Computed values

With r²SCAN+rVV10, we obtain for a gain peak (mostly the antisymmetric C-H stretch of CH3 bonded to Si) in the infrared difference spectrum (after less before, reacting groups only, field normal to the surface, 20 cm-1 line width) of the step Hf-O-H* + SiMe3(NMe2) → Hf-O-SiMe3* + HNMe2 (earlier: HfCl4 binds at O-H and loses Cl as HCl, then H2O replaces the grafted group's Cl with OH, releasing HCl (three times)) on OH-terminated α-cristobalite SiO2(101) with 4.9 single Si-OH groups per nm² (cell area 1.6 nm²) (remark: not checked against measurements; the product may have lower forms) an infrared intensity gained (per cell, as that of one line of the same height) of 8.3 km/mol.